First-principles data

- vacuum-separated ZrO2 (110) slab containing 16 cation layers and constructed from the monoclinic structure (space group P21/c), unpassivated: r2SCAN+rVV10 (remark: not checked against measurements; the k-mesh can miss a band edge) electron affinity from the bulk CBM, averaged over both surfaces 1.98 eV
- aqueous cleavage of the Si-O bond of Si(CH=CH2)(OH)2-OSiH3 (a cluster model of a low-k film or a silane's monolayer) by acid hydrolysis with H3O⁺, 3 extra explicit H2O, [etchant] = 1 M, associative pathway: PBE0-D3(BJ)/SMD//B3LYP-D4 (remark: this method missed its lab check; probably too high, as the hydronium must stay beside the bond) ΔG_RC relative to isolated reactants (T = 25 °C) 27.1 kJ mol⁻¹, free energy of activation from the separated reactants to the first transition state at 25 °C (Si–O bond formation with 2 hydrogen transfers) 86.8 kJ mol⁻¹, ΔG_IM relative to the sum of the isolated reactants (adduct intermediate, T = 25 °C) 84.7 kJ mol⁻¹, ΔG of the product complex vs. separated reactants (25 °C) 40.9 kJ mol⁻¹
- 2H-molybdenum disulphide (#194), vacancy–O complex (V_S–O_S), 2H polytype, at the measured lattice, charge 0, atom: Mo with 1 O at 2.04 Å and 4 S at 2.39 to 2.40 Å, 2.0 Å from the defect: DFT-r2SCAN ground-state Bader charge of Mo 1.23 e, change in Mo Bader charge relative to the perfect crystal -0.03 e
- amorphous indium gallium oxide (1:1 In:Ga) with one O replaced by F, O site originally coordinated by three In at 2.05, 2.06 and 2.09 Å, Fermi level at the CBM, relative to ½F2 and ½O2: DFT-HSE06 (remark: a learned potential made the glass; not checked against measurements; one site in one model; the ion has left its site, so it's more like an interstitial near a neutral vacancy) formation energy in charge state -1 0.36 eV
- amorphous InGaZnO4, 24 In atoms, sample 2, generated by quenching, no defect introduced: DFT-r2SCAN (remark: not checked against measurements; a learned potential made the glass) atom-to-atom spread (1σ) of the initial-state In 1s shift 0.22 eV, most negative initial-state In 1s XPS chemical shift from the mean binding energy -0.35 eV, initial-state E_B,max − ⟨E_B⟩ for the In 1s level of these atoms 0.47 eV
- In-doped wurtzite Al0.75Sc0.25N with In on 16.7% of cation sites, σ = 0, single SQS configuration, Al28Sc12In8N48: r2SCAN+rVV10 effective CN of Al 4.0, mean bond distance of Al to its bonded neighbours 1.909 Å, effective CN of In 4.0, mean bond distance of In to its bonded neighbours 2.129 Å, effective CN of Sc 4.0, mean bond distance of Sc to its bonded neighbours 2.084 Å
- NiCl2* + H* -> NiCl* + HCl* on Al/Ni-terminated NiAl (110): harmonic transition-state theory on r2SCAN+rVV10//rev-vdW-DF2 (remark: the same calculation in rev-vdW-DF2 missed its lab check on barriers) base-10 logarithm of the per-site forward rate constant in s⁻¹ at 200 °C and unit coverages -4.3, base-10 logarithm of the per-site forward rate constant in s⁻¹ at 300 °C and unit coverages -1.1, base-10 logarithm of the per-site forward rate constant in s⁻¹ at 400 °C and unit coverages 1.2, log10 of the reverse rate constant in s⁻¹ at 300 °C, per site at unit coverages 10.9
- α-Al2O3 (R-3c), As on O's site, charge -1, no free-carrier scattering, 1e20 defects/cm³, averaged over directions: PBEsol (partly with r2SCAN force constants) + T-matrix and Boltzmann transport (remark: the same calculation in r2SCAN missed its lab check on dopants that give free carriers) lattice thermal conductivity κ_L at 300 K in the mass-only approximation for defect scattering 30.5 W/(m·K)
- cubic scandia (#206), As on the O site (As_O): r2SCAN with HSE06 band edges (remark: such peaks were too low in GaN; this method missed its lab check on levels) emission peak energy for radiative hole capture in charge state -1 2.50 eV
- removal of one oxygen atom from an isolated MnOF molecule to leave MnF: PBE0-D3(BJ)//ωB97X-D3(BJ) (remark: not checked against measurements) dissociation energy at 0 K 3.95 eV
- intermediate of the gas-phase silylation IrCp(CO)2 + SiH4 → Ir(SiH3)(CO)2 + CpH, singlet, with only the breaking Ir–C and forming Ir–Si bonds present among the reacting bonds: PBE0-D3(BJ)//ωB97X-D3(BJ) (remark: not checked against measurements) enthalpy at 298 K with respect to the infinitely separated reactants 11.2 kJ mol⁻¹
- cubic lithium cadmium germanide (Li2CdGe) (#225), r2SCAN-optimized geometry: HSE06 + Boltzmann transport with a constant relaxation time (remark: the same calculation in r2SCAN missed its lab check on Hall coefficients for a constant mean free path; the lattice has imaginary phonons at 295 K in one or more functionals; the mean Hall coefficient's sign depends on the scattering that is assumed) ordinary low-field Hall coefficient R_H at 295 K (negative for electrons) -1.48 ×10⁻¹⁰ m³/C
- decomposition of surface-bound cyclo[C(C(CH3)2)CHCHC(CH3)CHCH] to adsorbed cyclo[C(C(CH2)(CH3))CHCHC(CH3)CHCH] and adsorbed H over Ru(0001): rev-vdW-DF2 (remark: not checked against measurements) ΔE of reaction with adsorbates at infinite separation -0.49 eV
- a-InGaZnO (In:Ga:Zn = 1:1:2), O atom (neighbours Ga at 1.78 Å (which has 3 O), Zn at 1.90 Å (4 O), In at 2.10 Å (5 O); 2.86 Å from the defect) at an O vacancy (charge +1; the missing O was bonded to 1 In and 2 Ga; nearest metals Ga at 1.8 Å, Ga at 1.8 Å, In at 2.3 Å, Zn at 3.1 Å and Ga at 3.4 Å): LAK on r2SCAN geometries (remark: not checked against measurements; a learned potential made the glass; this form is never the stable one in HSE06) isotropic component of the ¹⁷O hyperfine tensor -26.7 MHz, oxygen-17 principal hyperfine parameter A of smallest magnitude -17.1 MHz, ¹⁷O HFC tensor principal value of intermediate magnitude -17.7 MHz, ¹⁷O hyperfine tensor eigenvalue of greatest magnitude -45.4 MHz
- zinc-blende GaAs (F-43m), I on As's site, charge +2, no free-carrier scattering, 1e20 defects/cm³: HSE06 (partly with r2SCAN force constants) + T-matrix and Boltzmann transport (remark: the same calculation in r2SCAN missed its lab check on dopants that give free carriers; the defect's scattering is probably a little low) relative decrease in lattice thermal conductivity κ_L at 300 K 47 %, additional thermal resistivity at 300 K 19 m K/kW
- a-InGaZnO (In:Ga:Zn = 4:2:3), Zn atom (neighbours O at 1.99, 2.00, 2.04 and 2.06 Å; nearest metal Zn at 3.05 Å; 3.54 Å from the defect) at interstitial H (charge +1; as a hydroxyl; nearest metals Zn at 2.5 Å, In at 2.6 Å, Ga at 2.6 Å, In at 3.3 Å and Ga at 3.4 Å): LAK ΔSCF on r2SCAN geometries (remark: not checked against measurements; a learned potential made the glass; includes a lasting rearrangement of the glass; without the cell's charged background, about 0.2 eV higher per unit of positive charge) Zn 2p core-level binding energy shift relative to the Zn average in the defect-free film 0.29 eV
- clean Mo(110), Cl atom (in Cl3W; bonded to W, and to 3 Mo of the surface) of the adsorbed product of the step WCl4* → WCl3* + Cl* (earlier: WCl5 dissociates at its bond to Cl), adsorbate coverage of 0.89 per nm²: r2SCAN ΔSCF on r2SCAN+rVV10 geometries (remark: not checked against measurements; the product may have lower forms) chemical shift of the chlorine 2p3/2 binding energy relative to chlorine bonded to hydrogen in HCl vapour, corrected by adding the work function of the adsorbate-free surface -3.04 eV, initial-state component of the Cl 2p3/2 binding energy shift with respect to Cl bound to H in gaseous HCl, vacuum-referenced by adding the adsorbate-free surface's work function 1.35 eV, screening term in ΔE_B(Cl 2p3/2) relative to H-bound Cl in HCl(g), with the adsorbate-free work function φ added to the Fermi-referenced E_B -4.39 eV
- Ti(N(CH3)2)3Cp adsorbed on Si-terminated C49-TiSi2(021) (axes a < c < b): rev-vdW-DF2 (remark: this method missed its lab check on binding energies) adsorption Gibbs free energy ΔG_ads(T, p) at T = 200 °C and p = 10 Pa, harmonic approximation 0.47 eV, adsorption Gibbs free energy ΔG_ads(T, p) at T = 300 °C and p = 10 Pa, harmonic approximation 0.80 eV, adsorption Gibbs free energy ΔG_ads(T, p) at T = 400 °C and p = 10 Pa, harmonic approximation 1.14 eV
- cubic CoSi2 (cobalt disilicide) (#225), Mn on the Co site (Mn_Co): DFT-r2SCAN Ω_rel (supercell size: 192 sites) 4.8 Å^3, shortest defect–Si distance 2.36 Å, Q_Bader(Mn), defect atom -0.26 e, local magnetic moment of the Mn defect atom, positive when parallel to the cell's total moment 1.84 μB
- interstitial fluorine in amorphous indium zinc oxide (In:Zn = 2:1), fluoride site in the -1 state, F bound to 3 In (2.17, 2.19, 2.50 Å), E_F at the CB edge, vs. ½F2: DFT-r2SCAN (remark: a learned potential made the glass; not checked against measurements; one site in one model) formation energy in charge state -1 -2.59 eV
- low quartz (silica), H–Ga complex (H_i–Ga_Si), charge -1, spin 1/2, about C1 symmetry, nucleus: O with 2 Si at 1.60 Å, 2.89 Å from the atom with the most spin: r2SCAN on HSE06 geometries (remark: this charge is never the stable one; in a test radical the isotropic part was over 25% off the all-electron value) Fermi contact hyperfine coupling a_iso of ¹⁷O -80.2 MHz, b(¹⁷O) in A∥ = a + 2b -8.22 MHz
- wurtzite zinc oxide (#186), vacancy–Mg complex (V_Zn–Mg_Zn), charge -1, spin 1/2, about Cs symmetry, nucleus: O with 3 Zn at 2.00 to 2.01 Å, with the most spin: DFT-HSE06 oxygen-17 hyperfine interaction tensor eigenvalue closest to zero 69.4 MHz, oxygen-17 hyperfine interaction tensor eigenvalue with the middle absolute value 69.5 MHz, ¹⁷O A-tensor eigenvalue of largest magnitude -306 MHz, core contribution to the ¹⁷O Fermi contact term 108 MHz
- cubic Ta (tantalum) (#229), bound vacancy–oxygen pair, O coordination: 5 Ta, incl. E_f(vacancy), O source: O2 gas: r2SCAN+rVV10 on rescaled r2SCAN geometries (remark: not checked against measurements) solution energy E_sol excluding zero-point energy -2.00 eV, energy of solution corrected for zero-point vibrations using r2SCAN frequencies -1.97 eV
- reaction PbF2(g) + e⁻ → PbF⁻(g) + F(g): PBE0-D3(BJ)//ωB97X-D3(BJ) (remark: not checked against measurements) thermochemical threshold E_th(0 K) 3.33 eV
- formation of Ge(OH)2(GeH3)2 and SiH4 from H2O and Ge(OH)(GeH3)2(SiH3) in aqueous solution, solutes in molecular (undissociated) form, 1 M in pure water, implicit solvation only: ωB97M-V/C-PCM//B3LYP-D4 (remark: checked against only a few measurements) Δ_rG(25 °C) -27.8 kJ mol⁻¹
- a-InGaZnO (In:Ga:Zn = 1:1:4), In atom (bonded to 6 O; 3.59 Å from the defect) at an O vacancy holding one H (charge -1; as H on metal; the missing O was bonded to 1 Ga and 2 Zn; nearest metals Zn at 1.6 Å, Zn at 1.7 Å, Zn at 2.1 Å, Zn at 2.2 Å and Zn at 3.3 Å): DFT-r2SCAN (remark: not checked against measurements; a learned potential made the glass; it may ionize in a larger cell; metals trap two of the electrons, and in HSE06 such forms are almost never as stable as charge +1; includes a lasting rearrangement of the glass; without the cell's charged background, about 0.2 eV higher per unit of positive charge; with the core hole its sign may differ) ΔE_B(In 1s, initial state) with respect to the pristine-film In average -0.51 eV, initial-state In 1s core-level shift (CLS) from the same atom's binding energy in the pristine structure 0.08 eV
- 7.6×10²⁰ cm⁻³ Te-doped SiC (polytype 3C, F-43m, C-site dopant fraction 1.56%), neutral dopants in a periodic supercell, undoped r2SCAN lattice parameters, without SOC: HSE06 on r2SCAN geometries (remark: not checked against measurements) electron–dopant scattering potential (rms matrix element × cell volume) for states 1.44 Å⁻¹ apart and 0.00 eV from the band edge 230 eV Å³
- RuAl(110) (clean surface), surface Al atom (bonded to 6 Ru and 3 Al, and to F of the adsorbate; level with the adsorbate-free surface's top heavy atom) beside reacted CF2 (split into CF (on Ru) and F (on Al)), adsorbate coverage of 1.00 per nm²: r2SCAN+rVV10 (remark: other products may be lower) shortest Al–Ru bond 2.55 Å, longest Al–Ru bond 2.70 Å, minimum bond distance r_min(Al–Al) 2.92 Å, largest bond length d(Al–Al) 2.96 Å, Al–F(ads) bond length 1.76 Å
- removal of one fluorine atom from an isolated SnFBr2 molecule to leave SnBr2: r2SCAN-D4//ωB97X-D3(BJ) (remark: not checked against measurements) dissociation energy at 0 K 3.16 eV
- polar o-HfO2 with 6.25% of the cations replaced by Nd and 1.56% of the O sites left vacant as compensation, (111) film, in-plane biaxial strain -2%, a single quasi-random Hf30Nd2O63 configuration: r2SCAN+rVV10 effective CN of Nd 6.8, mean bond distance of Nd to its bonded neighbours 2.352 Å, effective CN of Hf 6.6, mean bond distance of Hf to its bonded neighbours 2.114 Å, effective CN of O 3.3, mean bond distance of O to its bonded neighbours 2.119 Å
- 4H-silicon carbide, O–F complex (O_i–F_C), 4H polytype, charge 0, spin 1/2, on the quasi-cubic site of C, about Cs symmetry, nucleus: Si with 4 C at 1.89 to 1.91 Å, 3.15 Å from the atom with the most spin: DD-PBE0 on HSE06 geometries (remark: probably depends on the cell's size; the isotropic part lacks core polarization) ²⁹Si isotropic hyperfine coupling constant -105 MHz, b(²⁹Si) (A∥ = a + 2b) -0.71 MHz
- Br-covered Ge(100) at 4.7 Br atoms/nm², starting from the clean p(2×2) buckled-dimer surface, 1.28 nm² slab cell: r2SCAN+rVV10 (remark: this method missed its lab check on level shifts) vacuum-level shift ΔE_vac from the unmodified surface, with the slab-interior potential as reference 0.99 eV